Computed values

We ran LC-ωPBE-D3(BJ)/SMD//B3LYP-D4 on the wet-etch step in which aqueous OH⁻ breaks the SiF2-Si bond on a Si(100)-like edge of the H-capped Si10 cage (1 M etchant, 3 more waters treated explicitly, associative channel) (remark: this method missed its lab check) and found that its free energy of the pre-reaction complex with respect to the isolated reactants at 25 °C is 37.3 kJ mol⁻¹, its G_rel of the 1st intermediate (adduct, T = 25 °C, referenced to separated reactants) is -47.7 kJ mol⁻¹, its G_rel of intermediate 2 after bond scission and attachment of a new group to the center (25 °C, reference: separated reactants) is -15.2 kJ mol⁻¹, its ΔG(separated reactants → H-transfer TS3) at 25 °C is -12.6 kJ mol⁻¹ and its G(product complex) − G(separated reactants) at 25 °C is -133.4 kJ mol⁻¹.
We ran HSE06-D3//r²SCAN+rVV10 on EtOH adsorbed on bare rutile TiO2(110) (adsorbed as the whole molecule, 0.87 per square nanometre) (remark: depends on the slab's thickness) and found that its adsorption energy E_ads (negative = exothermic) is -1.46 eV.
We ran r²SCAN+rVV10 on the reaction OH* + CF3COOH → O2CCF3* + H2O (surface group's replacement) on hydroxylated m-HfO2(-111), OH_t = 2.3 nm⁻² and OH_br = 2.3 nm⁻² (t = terminal, br = bridging) (slab model with a 1.31 nm² lateral cell) and found that its ΔZPE of reaction (separated reactants → separated products) is -0.08 eV.
We ran ωB97M-V/C-PCM//B3LYP-D4 on the aqueous cleavage of the Si-Si bond of Si(SiH3)F2-SiH3 (a cluster model of silicon) by HO2⁻ (keeping its O-O bond) (3 further explicit waters, etchant at 1 mol/L, associative path) (remark: this method missed its lab check; the change with temperature is unreliable; rough, as its top isn't a saddle) and found that its base-10 logarithm of the per-bond Eyring rate in s⁻¹ at 80 °C and an etchant concentration of 1 mol L⁻¹ is 1.2.
We ran transition-state theory on optB88-vdW//r²SCAN+rVV10 on MoOCl4 adsorbed on a full inhibitor layer of trimethoxy(propyl)silane (bound by Si(nPr)(OMe)3 + H* → SiC5H13O2* + CH4O; 2.8 per nm²) on amorphous SiO2 with 4.1 OH per nm² (1.45 nm² cell, gas at 10 Pa) (remark: not checked against measurements; one patch of a glass that a learned potential made; the slab has a lower form; with estimated vibrations) and found that its log10 of the equilibrium fractional coverage by the intact molecule at 400 °C, ignoring reactions is -8.6.
When an O atom (bonded to 3 Ga and 1 Zn; 3.09 Å from the defect) at interstitial H (charge +1; as a hydroxyl; nearest metals Ga at 2.3 Å, Zn at 2.4 Å, Zn at 2.5 Å, Ga at 2.6 Å and Zn at 3.2 Å) in amorphous InGaZnO4 quenched at 3 K/ps is calculated with HSE06 on r²SCAN geometries (remark: such values missed their lab check; a learned potential made the glass), the NQCC C_Q for ¹⁷O is -3.20 MHz.
When CH3CCH2(a) → CH3CCH(a) + H(a) on the Al-terminated (001) face of θ-CuAl2 is calculated with harmonic transition-state theory on r²SCAN+rVV10//rev-vdW-DF2 (remark: the same calculation in rev-vdW-DF2 missed its lab check on barriers), the log10 kf(200 °C) in s⁻¹ is 1.7, the log10 kf(300 °C) in s⁻¹ is 3.8, the log10 kf(400 °C) in s⁻¹ is 5.2 and the log10 of the site-normalized backward rate constant in s⁻¹ at unit coverages, 300 °C is 6.7.
We ran r²SCAN + SOC on Ni2ScAl (space group Fm-3m) (remark: not checked against measurements) and found that its combined area of the spin-up and spin-down Fermi surfaces is 33.8 Å⁻², its average carrier speed at the Fermi level is 5.33 ×10⁵ m/s and its electronic density of states at the Fermi energy, N(EF) is 0.541 states/(eV atom).
We ran transition-state theory on ωB97M-V//r²SCAN+rVV10 with a CCSD(T) cluster correction on the reaction N-H* + SiH3(NiPr2) → N-SiH3* + HNiPr2 (first ligand exchange) on NH2/NH-terminated β-Si3N4(0001) (6.0 NH2 nm⁻², 6.0 NH nm⁻²) (slab model with a 1.50 nm² lateral cell) (remark: r2SCAN+rVV10 missed its lab check on barriers) and found that its base-10 logarithm of the rate constant (s⁻¹) at 100 °C, with the adsorbed state as the initial state is -7.3, its base-10 logarithm of the rate constant (s⁻¹) at 200 °C, with the adsorbed state as the initial state is -3.2, its base-10 logarithm of the rate constant (s⁻¹) at 300 °C, with the adsorbed state as the initial state is -0.6 and its base-10 logarithm of the rate constant (s⁻¹) at 400 °C, with the adsorbed state as the initial state is 1.3.
When Cu(CF3C(O)CC(CF3)O)(cod) adsorbed on Cu(111) (cod: 1,5-cyclooctadiene) is calculated with RPBE//rev-vdW-DF2 (remark: the same calculation in rev-vdW-DF2 missed its lab check; some starts fell apart, so it may be short-lived), the energy of formation from Cu(s), CH4(g), H2O(g), HF(g) and H2(g) is 22.79 eV.
When Zr substituting for Ga at an intrinsic stacking fault (ISF) on (111) in gallium(III) phosphide (GaP) (space group F-43m) (net charge +1 e) is calculated with r²SCAN (VASP), the QTAIM charge of Zr in the site adjacent to the fault plane is 1.8 e, the d_min(Zr–P) at the site closest to the fault plane is 2.513 angstrom, the off-center displacement of Zr at the site closest to the fault plane is 0.07 angstrom, the zirconium Bader net charge away from the fault (bulk-like site) is 1.8 e, the distance from Zr to its nearest P neighbor in the bulk-like region far from the fault is 2.510 angstrom and the off-center displacement of Zr far from the fault is 0.01 angstrom.
When the gas-phase dissociative electron attachment e⁻ + Sb(OMe) → Sb + OCH3⁻ is calculated with ωB97M-V//ωB97X-D3(BJ) (remark: not checked against measurements), the reaction threshold energy from thermochemistry at 0 K is 1.00 eV.
When the etch step *OH + *OH → *O + H2O(g) (H2O forming from OH and a neighbouring OH; once the site has reacted with 2 HBr) on bare α-Al2O3(0001) (1.37 nm² cell) is calculated with r²SCAN+rVV10 (remark: the initial surface may have a lower form), the highest occupied level of the slab relative to the vacuum level before reaction is -7.23 eV and the LUMO level of the slab before the etch step (E_vac = 0) is -2.33 eV.
When wurtzite AlN with La on 16.7% of the cation sites, with the dopants filling adjacent basal planes in turn (stress-free, Al40La8N48 cell, uniform polarization reversal through the layered hexagonal structure) is calculated with r²SCAN+rVV10 (remark: not checked against measurements), the ferroelectric switching barrier is 388.8 meV per formula unit, the E_reversed − E_initial (dopants fixed in place) is 0.1 meV per formula unit and the ferroelectric polarization Ps along c, half of the total reversal 2P_s is 121.1 μC/cm2.
When the reaction Ge2H6(g) → GeH3* + GeH3* (dissociative adsorption) at two top atoms that surface each other across a trough (bare Si and bare Si) on H/Si(110) surface, H-covered everywhere but the reaction site (slab model with a 1.25 nm² lateral cell) is calculated with r²SCAN+rVV10, the zero-point energy correction to the adsorption energy before reaction is 0.01 eV and the change in zero-point energy from the separated reactants to the product is 0.06 eV.
When Co substituting for Si at the coincidence interface of B20 CoSi(001) with Ti(0001) (one antisite atom per 1.15 nm², matched at 6:15 surface cells, rotated by 0°, Ti strained by 3.4% and -0.5%) is calculated with RPBE (remark: the same calculation in r2SCAN missed its lab check; an idealized interface, with no sites tried inside the Ti; the partner has distorted; a lower structure may exist; the interface was relaxed in a higher electronic state; the conductor would break within itself first), the change in work of separation per antisite atom after Rice and Wang, antisite on the Ti fracture surface, negative if embrittling is 1.14 eV.